First-principles data

## ScInSb₂Se₂Te₄ (No. 6)
rVV10 results
lowest ω_opt(Γ) (< 0 if imaginary): 34.73 cm^-1

## Fe2Sb2O7 (C2/m)
PET-OMat-S (machine-learned potential) results
remark: not the ground state; doubtful: it relaxed to a cell whose proportions differ from the given one's by over 8%
lowest ω_opt(Γ) (< 0 if imaginary): 34.87 cm^-1

## thallium hexafluoroarsenate (No. 148)
PBEsol results
lowest ω_opt(Γ) (< 0 if imaginary): 33.64 cm^-1
average electronic part of the relative permittivity: 2.424
n∞ (orientational average): 1.557
double refraction (ne − no): 0.031

## Y4NbV3Si4 (I-42m)
PBEsol results
lowest ω_opt(Γ) (< 0 if imaginary): 118.0 cm^-1